DFT results

Compound & Space group & System & Method & Remark & Result \\
\hline
single Ti atom on free-standing monolayer 1H-MoSe$_2$ with a V_MoSe6 vacancy complex (one Mo and its six Se neighbours missing) & - & - & r2SCAN+rVV10 & this method missed its lab check; may not be converged; the empty opening is metastable & saddle-point energy for permeation relative to the free atom -6.50 eV; E$_{TS}$ for penetration vs. bulk Ti -1.63 eV; energy of the penetration transition state referenced to the adatom on the pristine sheet -4.52 eV \\
cubic aluminium (Al) & #225 & substitutional Si solute on the Al site at a coherent (111) twin boundary & PBEsol on rescaled r2SCAN geometries (VASP) & not checked against measurements & segregation energy at the site closest to the fault plane (negative = bound) -0.035 eV \\
NH adsorbed on Mo(110) & - & - & r2SCAN+rVV10//rev-vdW-DF2 & the same calculation in rev-vdW-DF2 missed its lab check & ΔE$_f$ [NH$_3$(g)/H$_2$(g) reference] -1.52 eV \\
wurtzite GaN & P63mc & Au on Ga's site, net spin 1 μB at charge -1 and 0 μB at charge -2 & HISS & such values missed their lab check & E(q = -1, R$_{eq}$ of q = -2) − E(q = -1, R$_{eq}$ of q = -1) 0.61 eV; mean number of phonons emitted (Huang–Rhys factor) on relaxing in charge state -1 from the charge -2 geometry 20; effective harmonic phonon energy of the q = -1 potential energy curve in the -1/-2 configuration coordinate diagram 25 meV; E(q = -2, R$_{eq}$ of q = -1) − E(q = -2, R$_{eq}$ of q = -2) 0.59 eV; mean number of phonons emitted (Huang–Rhys factor) on relaxing in charge state -2 from the charge -1 geometry 20; effective harmonic phonon energy of the q = -2 potential energy curve in the -1/-2 configuration coordinate diagram 24 meV \\
a-Al$_2$O$_3$ with a surface OH coverage of 7.2 per nm² & - & MoO2Cl2 adsorbed on a full inhibitor layer of dichlorodimethylsilane (bound by SiMe2Cl2 + H* → SiC2H6Cl* + HCl; 3.6 per nm²), surface cell area 1.11 nm² & ωB97M-V//r2SCAN+rVV10 & not checked against measurements; one patch of a glass that a learned potential made; the slab has a lower form & molecular adsorption energy (negative if bound) -0.47 eV \\
wurtzite CdS & P63mc & Y on Cd's site, in the growth that favours it most, with chemical potentials relative to the elements of -3.72 eV for Y and 0 eV for Cd & r2SCAN+rVV10 with HSE06 band edges + a hydrogenic model with r2SCAN's band mass & not checked against measurements & charge-state 0 formation energy (E$_F$ at the VB maximum) 1.37 eV \\
amorphous SiO2 with 4.1 OH per nm² & - & bis(cyclopentadienyl)cobalt adsorbed on a full inhibitor layer of bis(dimethylamino)dimethylsilane (bound by SiMe2(NMe2)2 + H* → SiC4H12N* + C2H7N; 2.1 per nm²), less one molecule per cell,, 1.45 nm² cell & transition-state theory on optB88-vdW//r2SCAN+rVV10 & not checked against measurements; one patch of a glass that a learned potential made; the reference layer relaxed to a lower form; the slab has a lower form; with estimated vibrations & Arrhenius desorption activation energy of the intact molecule at 250 °C 0.82 eV; common logarithm of k$_{des}$ in s⁻¹ for the molecularly adsorbed species leaving intact at 150 °C 6.3; common logarithm of k$_{des}$ in s⁻¹ for the molecularly adsorbed species leaving intact at 250 °C 8.2; common logarithm of k$_{des}$ in s⁻¹ for the molecularly adsorbed species leaving intact at 350 °C 9.5 \\
amorphous TiO$_2$ with 4.1 OH per nm² plus the O-MoOF$_3$* groups left by O-H* + MoOF$_4$ → O-MoOF$_3$* + HF & - & H2 adsorbed, surface cell area 1.46 nm² & optB88-vdW//r2SCAN+rVV10 & not checked against measurements; one patch of a glass that a learned potential made; the reference surface relaxed to a lower form & molecular adsorption energy (negative if bound) -0.13 eV \\
(2×1) phase of H-capped Si(001) & - & reaction GeH3SiH3(g) + H* → SiH3* + GeH4(g) (exchange with a surface group; the two bonds swap partners) at a surface Ge atom next to Ge, cell area 2.36 nm² & r2SCAN+rVV10 & not checked against measurements & intrinsic activation energy (adsorbed state to transition state) 2.18 eV; relative energy of the TS (separated reactants = 0) 1.83 eV; reverse activation barrier E$_a$,r with respect to the adsorbed products 2.27 eV; largest energy rise from any state to any later state along the reaction coordinate, including product desorption 2.18 eV \\
a-HfO$_2$ with a surface OH coverage of 6.7 per nm² & - & reaction O-H* + Hf(MeCp)2Me(OMe) → O-Hf(MeCp)2(OMe)* + CH4 (Hf(MeCp)2Me(OMe) = methoxo(methyl)bis(methylcyclopentadienyl)hafnium) at a full inhibitor layer of butanethiol (bound by BuSH + OH* → C4H9S* + H2O; 3.3 per nm²), surface cell area 1.19 nm² & ωB97M-V//r2SCAN+rVV10 & not checked against measurements; a surface atom is drawn up, over an unknown barrier; one patch of a glass that a learned potential made; the separated products may be too high & overall reaction energy, separated reactants to separated products -0.62 eV \\
gaseous Ir(hfac)(CO) & - & name: carbonyl(hexafluoroacetylacetonato)iridium & PBE0-D3(BJ)//ωB97X-D3(BJ) & not checked against measurements & VIE 8.44 eV; first adiabatic ionization energy 8.31 eV; electron affinity at the fixed neutral geometry 2.13 eV; adiabatic electron affinity EA_ad 2.45 eV; vertical detachment energy of the anion 3.01 eV \\
gas-phase dissociative ionization e⁻ + c-C5HF7 → C5F7 (SMILES FC1=[C]C(F)(F)C(F)(F)C1(F)F) + H⁺ + 2 e⁻ & - & parent molecule: 1,3,3,4,4,5,5-heptafluorocyclopentene & B2GP-PLYP-D3(BJ)//ωB97X-D3(BJ) & this method's mean absolute error is over its lab check's limit & thermochemical threshold E$_{th}$(0 K) 18.65 eV \\